Formula  Space group  Theory  Remark  Maximum zone-center phonon frequency (no LO-TO splitting) [cm^-1]
MgCd2Te3  P3m1, no. 156  PBE  without LO-TO splitting  247